Formula, Space group, Case, Functional, Remark, Result
isolated slab with 8 metal-atom layers built from bulk P21/c ZrO2 in the (011) orientation, -, adsorbate-free (2 × 1) surface unit cell, r2SCAN+rVV10, not checked against measurements, "mean cation Bader charge in cation layer 1 (counted from the surface, mean of both faces) 2.60 e; mean cation Bader charge in cation layer 2 (counted from the surface, mean of both faces) 2.66 e; mean cation Bader charge in cation layer 3 (counted from the surface, mean of both faces) 2.67 e; mean cation Bader charge in cation layer 4 (counted from the surface, mean of both faces) 2.67 e"
θ-copper dialuminide, -, W incorporated on the Al sublattice (W_Al), GGA-PBEsol, not checked against measurements, relaxation volume -3.5 Å³; slope of the formation energy with tensile biaxial strain in the (001) plane 2 meV/%; slope of the formation energy with tensile strain under uniaxial stress along [100] 1 meV/%
intermetallic ZrIr, No. 63, -, GGA-PBEsol, not checked against measurements, Fermi surface area summed over both spins 18.4 Å⁻²; mean Fermi velocity 6.07 ×10⁵ m/s; density of states at the Fermi level 0.359 states/(eV atom)
reaction Ti(N(CH3)2)* → Ti(CH3NCH2)* + H* on N/Ti-terminated TiN(100), -, -, r2SCAN+rVV10//rev-vdW-DF2, "the same calculation in rev-vdW-DF2 missed its lab check; the barrier may be too low, as DFT didn't follow the whole path; the top lies below the separated reactants or products", activation barrier from the adsorbed reactant 0.50 eV
α-quartz silica, -, "Se incorporated on the O sublattice (Se_O), lowest-energy configuration for each charge state", r²SCAN, not checked against measurements, "relaxation volume (charge 0) 30.4 Å³; slope of the formation energy with tensile biaxial strain in the (001) plane (charge 0) -132 meV/%; slope of the formation energy with tensile strain under uniaxial stress along [100] (charge 0, minimum over orientations) -91 meV/%; slope of the formation energy with tensile strain under uniaxial stress along [100] (charge 0, maximum over orientations) -35 meV/%"
CH3O* → HCHO* + H* on the Mo/N-terminated β-Mo2N(001) surface, -, -, rev-vdW-DF2, this method missed its lab check, activation barrier from the adsorbed reactant 0.73 eV
Ge DB backed by three Ge atoms near the Ge(001)/Al2O3 interface, -, "0.6 Å into the Ge from interface 2, the lower (001) face of Ge against Al2O3, total charge +1, reaction: Ge-H + H in a bond of the channel → bare Ge + H2", r²SCAN, "one path at one site in one model; an end point may not be fully relaxed; more than one step, with one saddle converged; the path dips below its start; the reactants have a lower arrangement; not checked against measurements", forward barrier 0.72 eV
a-Ga2O3, -, "Ga atom (bonded to 5 O; 3.53 Å from the defect) at interstitial H (charge -1; as H on metal; nearest metals Ga at 1.7 Å, Ga at 1.8 Å, Ga at 2.6 Å, Ga at 3.2 Å and Ga at 3.4 Å)", HSE06 on r2SCAN geometries, such values missed their lab check; a learned potential made the glass; usually not the lowest form at this charge, quadrupole coupling C_Q of ⁷¹Ga 9.9 MHz
amorphous indium gallium zinc oxide with an atomic ratio of In:Ga:Zn = 2:1:1, -, "Ga atom (bonded to 4 O; 3.64 Å from the defect) at an O vacancy holding two H (charge +2; as one H on metal and a hydroxyl; the missing O was bonded to 3 In and 1 Zn; nearest metals Zn at 1.8 Å, In at 2.1 Å, In at 2.4 Å, In at 2.4 Å and Ga at 3.8 Å)", HSE06 on r2SCAN geometries, such values missed their lab check; a learned potential made the glass, quadrupole coupling C_Q of ⁷¹Ga -13.0 MHz
wurtzite GaN, P63mc, "interstitial F next to interstitial F, charge -1, spin 1/2, about Cs symmetry, nucleus: Ga with 4 N at 1.92 to 1.95 Å, 4.02 Å from the atom with the most spin, mean of 2 alike", HSE, -, quadrupole coupling eQVzz/h of ⁶⁹Ga -4.71 MHz; field-gradient asymmetry η 0.55; net spin on the atom (in its Voronoi cell) 0.001 electrons; net p spin on the atom (in its PAW sphere) 0.001 electrons; net d spin on the atom (in its PAW sphere) 0.001 electrons
elementary step CH3NC* → CH2NC* + H* at the Al/Co-terminated (110) surface of CoAl, -, -, harmonic transition-state theory on r2SCAN+rVV10//rev-vdW-DF2, the same calculation in rev-vdW-DF2 missed its lab check on barriers; the slab's lower magnetic state isn't used, "log10 of the forward rate constant in s⁻¹ (200 °C) 1.3; log10 of the forward rate constant in s⁻¹ (300 °C) 3.1; log10 of the forward rate constant in s⁻¹ (400 °C) 4.5; log10 of the backward rate constant in s⁻¹ (300 °C, per site at unit coverages) 3.7"
"Ru (0001), bare", -, "reaction Ti(NMe2)4 → C8H23N4Ti* + H* (by C-H scission; Ti(NMe2)4 = tetrakis(dimethylamido)titanium) at a full inhibitor layer of bis(dimethylamino)dimethylsilane (bound by SiMe2(NMe2)2 → SiC6H17N2* + ½ H2; 1.9 per nm²), less one molecule per cell,, 1.57 nm² surface unit cell", rev-vdW-DF2//r2SCAN+rVV10, not checked against measurements, "transition-state energy (relative to the separated reactants) -0.39 eV; activation barrier (from the adsorbed state) 0.61 eV; shift of the transition-state energy by the inhibitor (inhibited less uninhibited surface, each at its best site) 2.25 eV; reaction energy (from the separated reactants to the adsorbed products) -1.24 eV"
Mo(110)/a-Al2O3/Mo(110) stack with 6.2 extra O atoms per nm², -, O atom (bonded to 3 Al at 1.76 to 1.87 Å; 2.7 Å from the defect's centre; 3.7 Å into the amorphous Al2O3 from the electrode's outer plane) at an O vacancy (1.2 Å outside the electrode's outer plane) in a stack, LAK ΔSCF on r2SCAN geometries, "atoms' shifts narrowly missed their lab check; one small model of the interface; the stack has a lower, rebuilt form; the shift's zero is unsure by a few tenths of an eV", core-level O 1s binding-energy shift (relative to the mean line 3 to 5.5 Å from the metal in the amorphous Al2O3 without the defect) -0.32 eV
"La substituting for Al in a stack of amorphous Al2O3 sandwiched between TaN(001) electrodes, with 4.8 nm⁻² of excess O", -, "z = 2.6 Å from the electrode's outer plane, interface 1, 4 O coordination, 8.0×10¹³ cm⁻²", HSE, one site in one model; includes a wider rearrangement of the stack; a hybrid's energy for a metal is a doubtful reference; not checked against measurements, formation energy at the electrode's Fermi level (against double hcp La and fcc Al) -1.02 eV
Ir, Fm-3m, "in tension along [110], other stresses relaxed", r²SCAN, past the first instability in r2SCAN, true tensile stress (at 8.8% tensile strain) 30.0 GPa; true tensile stress (at 10% tensile strain) 30.3 GPa; true tensile stress (at 11.2% tensile strain) 29.9 GPa; true tensile stress (at 12.5% tensile strain) 28.5 GPa
reaction GeF2(OH)2(g) + e⁻ → GeF2(OH)(g) + OH⁺(g) + 2e⁻, -, -, CCSD(T)//ωB97X-D3(BJ), not checked against measurements, thermochemical threshold energy at 0 K 17.51 eV
F on O's site in a stack of orthorhombic Hf0.5Zr0.5O2 between W(001) electrodes with 6.0 more O per nm², -, "at interface 1, 2.4 Å away from the last atomic plane of the electrode, bonded to 1×W and 2×Zr, 7.5×10¹³ cm⁻²", LAK, one site in one model, number of Bader electrons that the electrode gains from the defect 0.50; Bader charge of the F atom -0.81 e
H2O* + Br* → HBr* + OH* on Mo(111), -, -, optB88-vdW//rev-vdW-DF2, not checked against measurements, reaction energy (each species adsorbed separately) 1.39 eV
missing O atom near the interface of amorphous HfO2 with amorphous InGaZn4O7, -, "distance to interface 1 = 4.0 Å, in a-InGaZn4O7, nearest neighbors 1 × In, 3 × Zn", HISS, one site in one model; the glass itself may hold the carrier; a nearby site is lower; a lower state of another sort isn't counted; not converged with the cell's size; a lower structure may be missing; the same calculation in HSE06 missed its lab check, transition level above valence band of amorphous InGaZn4O7 (+2/0) 3.11 eV
reduced-density amorphous InGaZnO4 (ρ = 5.53 g cm⁻³), -, "O atom (bonded to 1 In, 2 Ga and 1 Zn at 1.88 to 2.23 Å), quenched sample no. 2, free of defects", r2SCAN with semicore states, such values missed their lab check; a learned potential made the glass, quadrupole coupling C_Q of ¹⁷O 2.92 MHz
single Mo adatom on the Mo/W(110) surface alloy with 25% Mo in the top layer, -, -, GGA-PBEsol, the same calculation in r2SCAN+rVV10 missed its lab check on metal adatoms; the added element's arrangement is assumed, adsorption energy from the free atom (negative if bound) -6.196 eV
Ti5Si3, P63/mcm, "O trapped at a vacancy of Si, O next to 3 Ti", r²SCAN, -, Bader charge of O -1.36 e; Bader volume of O 12.5 Å³
polar o-phase (Pca21) Hf0.5Zr0.5O2 (100) film with 2 layers of metal ions and vacuum on both sides, -, "c-axis polarization, alternating hafnium and zirconium planes, H2O uptake of 2 per 26 Å² per side", HSE06 on r2SCAN+rVV10 geometries, not checked against measurements, energy relative to the bulk monoclinic (P21/c) phase and free H2O at 0 K 70.3 meV per cation; energy of the crystal that it was cut from relative to the bulk monoclinic (P21/c) phase 66.5 meV per cation
an adatom of Sc on free-standing monolayer h-BN, -, -, r2SCAN+rVV10+SOC, the electrons may not be bound; the conduction band edge is a weakly bound state; such values missed their lab check, transition level below conduction band (0/-1) 0.29 eV
SiBr4 adsorbed on the Si-terminated (10-11) surface of hexagonal MoSi2, -, -, rev-vdW-DF2, -, longest Br-Si bond length within the adsorbate 2.22 Å
bare Si(001) slab with the (2×1) reconstruction, -, "band of the rock of SiH2 bonded to Si (mixed with the wag of SiH2 bonded to Si; one mode per cell) at the reacting site after the step Si2H6(g) → Si2H5* + H* (at the two atoms of one dimer (bare Si and bare Si)), 2.4 nm² supercell", GGA-PBEsol, the product may have lower forms, harmonic wavenumber 502 cm-1
alpha-alumina, No. 167, "Ga incorporated on the Al sublattice (Ga_Al), total magnetic moment 1 μB for q = +1 and 0 μB for q = 0", HSE, such energies were too low in their lab check, vertical emission energy if radiative (electron capture at charge +1) 6.33 eV; vertical photoionization energy (hole release from charge +1) 1.78 eV
the gas-phase dissociative ionization e⁻ + HfMe3 → HfMe2⁺ + CH3 + 2 e⁻, -, -, ωB97M-V//ωB97X-D3(BJ), not checked against measurements, thermochemical threshold energy at 0 K 9.50 eV
saddle point for the gas-phase CrO2Cl2 + HCOOH → CrO2(HCOO)Cl + HCl protonolysis reaction, -, on the singlet potential energy surface, ωB97X-D3(BJ), -, H-Cl distance (forming bond) 1.43 Å; H-Cl Mayer bond order (forming bond) 0.67
polar orthorhombic (Pca21) HfO2 with Ba on 3.12% of the cation sites and compensating vacancies on 1.56% of the O sites, -, "(111) film at -1% biaxial strain, one quasi-random Hf31BaO63 cell", r2SCAN+rVV10, -, mean Bader charge of Ba 1.52 e; mean Bader charge of Hf 2.72 e; mean Bader charge of O -1.36 e
gaseous ethanethiol (EtSH), -, "C atom (bonded to 3 H and C), molecule in vacuo", r2SCAN on r2SCAN+rVV10 geometries, -, "Bader charge of C (ground state) 0.04 e; Bader charge of C (with the core hole, counting its charge) -1.12 e"
short-circuited Pt(111)/wurtzite AlN(0001)/Pt(111) capacitor, -, "sharp-interface monodomain model, 8 cation planes numbered from tail to head of P, Pt (fcc, Fm-3m) strained to the film's in-plane cell", r2SCAN+rVV10, not checked against measurements; an electrode reconstructed, density of states at the Fermi level in cation plane 7 0.0049 per eV per cation; density of states at the Fermi level in cation plane 8 0.0093 per eV per cation